Simulation summary

CuMg3O4 (Pm-3m) by r2SCAN => pressure derivative of the highest mode frequency 4.1 cm-1/GPa, Grüneisen parameter of the highest-frequency mode 1.34, minimum of −∂ln ωi/∂ln V over modes with ωi ≥ 50 cm-1 0.61, bulk modulus 175 GPa
Zr2Al4C5 (R-3m) by r2SCAN => pressure derivative of the highest mode frequency 5.4 cm-1/GPa, Grüneisen parameter of the highest-frequency mode 1.29, minimum of −∂ln ωi/∂ln V over modes with ωi ≥ 50 cm-1 0.73, bulk modulus 193 GPa
Zr5Sn3Si (P63/mcm) by r2SCAN => pressure derivative of the highest mode frequency 3.4 cm-1/GPa, Grüneisen parameter of the highest-frequency mode 1.07, minimum of −∂ln ωi/∂ln V over modes with ωi ≥ 50 cm-1 0.9, bulk modulus 116 GPa
CsNO2 (cesium nitrite) (P3121) by r2SCAN => pressure derivative of the highest mode frequency 5.7 cm-1/GPa, Grüneisen parameter of the highest-frequency mode 0.08, minimum of −∂ln ωi/∂ln V over modes with ωi ≥ 50 cm-1 0.06, bulk modulus 19 GPa
NiAs-type titanium arsenide (P63/mmc) by r2SCAN => pressure derivative of the highest mode frequency 4.0 cm-1/GPa, Grüneisen parameter of the highest-frequency mode 1.80, minimum of −∂ln ωi/∂ln V over modes with ωi ≥ 50 cm-1 1.35, bulk modulus 123 GPa
NiRe2O8 (nickel perrhenate) (C2/m) by r²SCAN+U+rVV10 => pressure derivative of the highest mode frequency -7.8 cm-1/GPa, Grüneisen parameter of the highest-frequency mode -0.07, minimum of −∂ln ωi/∂ln V over modes with ωi ≥ 50 cm-1 -0.4, bulk modulus 9.8 GPa
olivine-type Mg2SiSe4 by r2SCAN => pressure derivative of the highest mode frequency 5.8 cm-1/GPa, Grüneisen parameter of the highest-frequency mode 0.61, minimum of −∂ln ωi/∂ln V over modes with ωi ≥ 50 cm-1 0.0, bulk modulus 48 GPa
Er4Ir7Ge6 (Im-3m) by r2SCAN => pressure derivative of the highest mode frequency 2.1 cm-1/GPa, Grüneisen parameter of the highest-frequency mode 1.52, minimum of −∂ln ωi/∂ln V over modes with ωi ≥ 50 cm-1 1.38, bulk modulus 179 GPa
CdC2H3PO3·H2O (Pmn21) by r²SCAN+rVV10 => pressure derivative of the highest mode frequency -36.7 cm-1/GPa, Grüneisen parameter of the highest-frequency mode -0.19, bulk modulus 18 GPa
Zr2TiNi4Sb4 (I-42m) by r2SCAN => pressure derivative of the highest mode frequency 3.3 cm-1/GPa, Grüneisen parameter of the highest-frequency mode 1.53, minimum of −∂ln ωi/∂ln V over modes with ωi ≥ 50 cm-1 0.5, bulk modulus 119 GPa
CaMg2As2 (P-3m1) by r2SCAN => pressure derivative of the highest mode frequency 4.5 cm-1/GPa, Grüneisen parameter of the highest-frequency mode 0.86, minimum of −∂ln ωi/∂ln V over modes with ωi ≥ 50 cm-1 0.86, bulk modulus 55 GPa
L12 Pt3Sn (Pm-3m) by r2SCAN => pressure derivative of the highest mode frequency 2.2 cm-1/GPa, Grüneisen parameter of the highest-frequency mode 2.92, minimum of −∂ln ωi/∂ln V over modes with ωi ≥ 50 cm-1 2.92, bulk modulus 221 GPa